Calculations on aqueous-phase rupture of the Zr–N linkage in Zr(OH)₃-NHZr(OH)₃, a molecular model of surface-oxidised zirconium nitride, by H₂O₂ whose O–O bond stays unbroken (3 added explicit waters, c(etchant) = 1 mol/L, via initial addition of the new group to the metal) with ωB97M-V/SMD//B3LYP-D4 (remark: this method missed its lab check; includes the metal's uptake of water; the metal may hold too few waters; forms with a further bridge, which can be much lower, were left out) yield an electronic energy of the reactant complex relative to the isolated reactants of -198.4 kJ mol⁻¹, a ΔE_elec(separated reactants → IM1, bond unbroken, new metal-bound group other than H2O) of -205.6 kJ mol⁻¹, an E_el(TS2, 2 H transfers) − E_el(separated reactants) of -155.8 kJ mol⁻¹, an electronic energy ΔE of intermediate 2 measured from the isolated reactants, with the bond retained and a new non-aqua ligand on the metal of -228.0 kJ mol⁻¹, an electronic energy of the third transition state relative to the separated reactants (Zr-O forms and H transfer) of -223.2 kJ/mol and an electronic energy of the third intermediate relative to the separated reactants (with the bond whole and a new group other than water on the metal) of -230.1 kJ/mol.
Calculations on silicon-site chlorine (Cl_Si) in tungsten disilicide [I4/mmm] with RPBE (remark: not checked against measurements) yield a defect formation energy relative to the lowest-energy Cl site at the W-rich limit where a native defect becomes spontaneous of 0.00 eV, a defect formation energy relative to the lowest-energy Cl site at the Si-rich limit where a native defect becomes spontaneous of 1.98 eV and a relative formation energy of Cl (most stable site = 0) at chemical potentials midway between the two limits of 0.00 eV.
With r2SCAN+rVV10//rev-vdW-DF2, we obtain for CHOH_ads → COH_ads + H_ads on aluminum-terminated theta-phase CuAl₂(001) (remark: not checked against measurements) an energy change of the surface reaction, each species adsorbed on its own of 1.33 eV.
Calculations on GaMe3 adsorbed on Si(100)-(2×1), with one H on each dimer atom (intact molecule, surface coverage 0.85 nm^-2) with r2SCAN+rVV10 (remark: at best metastable, as a reacted form is lower in r2SCAN+rVV10) yield a shortest bond from adsorbate Ga to surface H of 2.09 Å and a largest Δd(Ga-C) on adsorption of 0.011 Å.
Calculations on a Hf atom (bonded to 4 N, and to 2 F of the surface) of intact adsorbed Hf(NMe2)4 on fluorinated (1̄11) facet of m-HfO₂ (θ_F = 18.3 nm⁻²) (adsorbed at an areal density of 0.76/nm²) with PBEsol ΔSCF on r2SCAN+rVV10 geometries (remark: its lab check passed, but had no case like this; the surface is metastable, as it has a lower form; a bond of the surface opens; less sure for a transition metal in a compound) yield a hafnium 4f7/2 core-electron binding energy shift (ΔCEBE) from the same level in the substrate of -0.61 eV.
With transition-state theory on optB88-vdW//r2SCAN+rVV10, we obtain for the reaction [C5H7O2]* + Ru(EtCp)(NC4H4) → EtCp* + [C5H7O2]Ru(NC4H4) (Ru(EtCp)(NC4H4) = (ethylcyclopentadienyl)(pyrrolyl)ruthenium) at a full inhibitor layer of acetylacetone (enol) (bound by Hacac + NH2* → C5H7O2* + NH3; 3.4 per nm²), less one molecule per cell, on a-Si₃N₄ with 4.3 NH₂/nm² and 4.3 NH/nm² (1.16 nm² supercell, gas pressure 10 Pa) (remark: not checked against measurements; from a constrained structure, not a true saddle; its edge-sharing tetrahedra may be unusually reactive; one patch of a glass that a learned potential made; the final products' energy is unknown; the slab has a lower form; with estimated vibrations) a lg(r_net / s⁻¹) per site, competing pathways excluded, T = 150 °C of -63.7, a lg(r_net / s⁻¹) per site, competing pathways excluded, T = 250 °C of -51.9 and a lg(r_net / s⁻¹) per site, competing pathways excluded, T = 350 °C of -43.8.
With HSE, we obtain for HfO₂:V,N (P21/c monoclinic) with 6.25% cation-site V and 3.12% anion-site N (fully relaxed Hf₃₀V₂O₆₂N₂ supercell, one special quasi-random structure) (remark: not checked against measurements) a computed bandgap energy (counting any defect levels) of 3.99 eV.
Calculations on an aluminum self-interstitial (Alᵢ) in Re₂Al [I4/mmm] with RPBE (remark: not checked against measurements) yield a defect formation energy (effective), E_f^eff, for the on-stoichiometry crystal at 300 °C of 7.04 eV.
With LAK + Boltzmann transport with a constant mean free path, we obtain for Y₅S₇ [C2/m] (r2SCAN-optimized geometry with lattice parameters b < c < a) (remark: the same calculation in r2SCAN missed its lab check; a component's sign depends on the scattering that is assumed; so anisotropic that a polycrystal's value can lie far from the mean) an ordinary Hall coefficient R_0 in the weak-field limit at 295 K, averaged over directions (negative for electron-like carriers) of -2.86 ×10⁻¹⁰ m³/C.
Calculations on a Ga atom (bonded to 4 O at 1.82 to 1.90 Å) (the 2nd highest in coupling of 3 such) in amorphous In-Ga-Zn-O (In:Ga:Zn = 1:4:1) (pristine, quenched model 1) with LAK on r2SCAN geometries (remark: such values missed their lab check; a learned potential made the glass) yield a C_Q(⁷¹Ga) of -12.5 MHz.
With LAK with a full core hole on r2SCAN geometries, we obtain for an O atom (neighbours Zn at 1.85 Å (which has 4 O), Zn at 1.86 Å (4 O), In at 2.02 Å (6 O); 3.45 Å from the defect) at an O vacancy (charge +2; the missing O was bonded to 4 Zn; nearest metals Zn at 2.4 Å, Zn at 2.5 Å, Zn at 2.6 Å, Zn at 2.6 Å and Zn at 3.3 Å) in amorphous indium-zinc oxide (1:3 In:Zn) (remark: such values missed their lab check; a learned potential made the glass; includes a lasting rearrangement of the glass) a ΔE_onset (O K-edge XAS, relative to the same atom without the defect) of -0.64 eV and a shift in the center of gravity of the O K-edge absorption relative to the same atom without the defect of 0.07 eV.
With DLPNO-CCSD(T)/CBS//B3LYP-D4 plus ωB97M-V/SMD solvation, we obtain for the aqueous cleavage of the Si-B bond of SiH2(OH)-BH3⁻ (a cluster model of boron-doped silicon) by HF (3 further explicit waters, etchant at 1 mol/L, direct path with no adduct) (remark: this method missed its lab check; no saddle was found, so a constrained structure stands in for it) a Gibbs energy of the second transition state relative to the separated reactants (Si-F forms and Si-B breaks, 25 °C) of 48.7 kJ/mol.